According to r²SCAN+rVV10, orthorhombic Pr2CuGe3 (#69) has a ΔHf of -0.82 eV/atom.
At the r²SCAN+U+rVV10 level, triclinic SrMg3Cr8F48 (#2) shows a ΔHf of -2.62 eV/atom.